## H_i in a-In-Si-Zn-O (In:Si:Zn = 3:1:2), 145-atom sample no. 1, Fermi level at the conduction band minimum, against ½H2
DD-PBE0 results
remark: a learned potential made the glass; not checked against measurements; includes a lasting rearrangement of the glass
E_form at the most stable site (OH beside 2 trapped e⁻, q = -1): 0.01 eV